According to PBEsol on r2SCAN geometries, an O vacancy (4.1 Å into the amorphous SiO2 from the electrode's outer plane; nearest its centre are Si at 1.3 Å, Si at 1.5 Å and O at 2.4 Å) in a stack of amorphous HfO2 and amorphous SiO2 between TiN(001) electrodes with 1.7 more O per nm² (remark: atoms' shifts narrowly missed their lab check; one small model of the interface; the stack has a lower, rebuilt form) has a defect-induced initial-state O 1s core-level shift for one atom 2.8 Å from the defect center of -0.11 eV, a defect-induced initial-state Si 2p core-level shift for one atom 3.3 Å from the defect center of -0.15 eV, an initial-state Si 2p core-electron binding energy shift (ΔCEBE) induced by the defect on one atom lying 3.7 Å from its centre, the lower in value of 2 classes at that radius of -0.01 eV, a defect-induced initial-state Si 2p binding-energy shift for one atom 3.7 Å from the defect center (higher-valued of 2 site types at that distance) of 0.07 eV, a mean initial-state O 1s core-level shift (CLS) in binding energy due to the defect for 2 atoms at 4.0 Å from its centre of -0.07 eV and a defect-induced initial-state O 1s core-level shift for one atom 4.1 Å from the defect center of 0.01 eV.
According to PBEsol on HSE06 geometries, interstitial O (charge 0; 1.7 Å into the amorphous InGaZnO4 from the interface; nearest its centre are O at 0.0 Å, O at 1.4 Å and Ga at 1.9 Å) in a stack of amorphous InGaZnO₄ with an amorphous SiO₂ overlayer (remark: atoms' shifts narrowly missed their lab check; one small model of the interface) has a defect-induced initial-state O 1s core-level shift for one atom 1.4 Å from the defect center of 0.66 eV, a defect-induced initial-state Ga 2p core-level shift for one atom 1.9 Å from the defect center of -0.06 eV, a defect-induced initial-state Zn 2p core-level shift for one atom 2.0 Å from the defect center of -0.06 eV, a defect-induced initial-state Zn 2p core-level shift for one atom 2.7 Å from the defect center of -0.21 eV, a defect-induced initial-state O 1s core-level shift for one atom 2.8 Å from the defect center of -0.16 eV and a defect-induced initial-state Zn 2p core-level shift for one atom 2.8 Å from the defect center of -0.33 eV.
At the PBEsol on HSE06 geometries level, an O vacancy with added 2 H (charge +2; 1.7 Å into the amorphous InGaZnO4 from the interface; nearest its centre are H at 1.4 Å, O at 1.6 Å and Zn at 2.1 Å) in a stack of amorphous InGaZnO₄ with an amorphous Al₂O₃ overlayer (remark: atoms' shifts narrowly missed their lab check; one small model of the interface) shows a defect-induced initial-state O 1s core-level shift for one atom 5.9 Å from the defect center of 0.57 eV.
According to PBEsol on HSE06 geometries, an O vacancy (charge +2; 3.5 Å into the monoclinic HfO2 from the interface; nearest its centre are O at 0.4 Å, Hf at 2.0 Å and Hf at 2.1 Å) in a stack of monoclinic HfO2(001) on amorphous SiO2 (remark: atoms' shifts narrowly missed their lab check; one small model of the interface; atoms move off their sites; the defect has rebonded away from its first site) has an initial-state O 1s core-level shift (CLS) in binding energy due to the defect for a single atom at 2.6 Å from its centre (highest in value of 3 inequivalent sites there) of 0.67 eV, a defect-induced initial-state O 1s core-level shift for one atom 2.7 Å from the defect center of 0.70 eV, an initial-state O 1s core-electron binding energy shift (ΔCEBE) induced by the defect on one atom lying 2.9 Å from its centre, the lower in value of 2 classes at that radius of 0.42 eV, a defect-induced initial-state O 1s binding-energy shift for one atom 2.9 Å from the defect center (higher-valued of 2 site types at that distance) of 0.72 eV, an initial-state O 1s core-electron binding energy shift (ΔCEBE) induced by the defect on one atom lying 3.0 Å from its centre, the lower in value of 2 classes at that radius of 0.38 eV and a defect-induced initial-state O 1s binding-energy shift for one atom 3.0 Å from the defect center (higher-valued of 2 site types at that distance) of 1.23 eV.
According to PBEsol on HSE06 geometries, an O vacancy with added F (charge +1; 5.5 Å into the amorphous HfO2 from the interface; nearest its centre are F at 0.0 Å, Hf at 2.1 Å and Hf at 2.1 Å) in a stack of amorphous HfO2 on amorphous In2O3 (remark: atoms' shifts narrowly missed their lab check; one small model of the interface) has an initial-state contribution to the defect-induced O 1s binding-energy shift ΔE_B of an individual atom 3.0 Å from the defect center (algebraically 3rd highest of 3 distinct shifts at that distance) of 0.01 eV, an initial-state defect-induced O 1s BE shift (mean of 2 atoms, 3.0 Å from the defect's centre, 2nd highest of 3 sorts there) of 0.14 eV, an initial-state O 1s core-level shift (CLS) in binding energy due to the defect for a single atom at 3.0 Å from its centre (highest in value of 3 inequivalent sites there) of 0.21 eV, a defect-induced initial-state O 1s core-level shift for one atom 3.1 Å from the defect center of 0.11 eV, an initial-state Hf 4f core-electron binding energy shift (ΔCEBE) induced by the defect on one atom lying 3.3 Å from its centre, the lower in value of 2 classes at that radius of -0.02 eV and a defect-induced initial-state Hf 4f binding-energy shift for one atom 3.3 Å from the defect center (higher-valued of 2 site types at that distance) of 0.05 eV.